DFT results

Formula & Functional & Remark & Barrier to pass through the sheet from where it lands (from above) [eV] & Barrier to pass through the sheet from where it lands (from below) [eV] \\
\hline
one calcium atom on an unsupported 1H-WS$_2$ monolayer with two neighbouring sulfur vacancies on the upper side & RPBE on r2SCAN+rVV10 geometries & not checked against measurements & 7.33 & 7.52 \\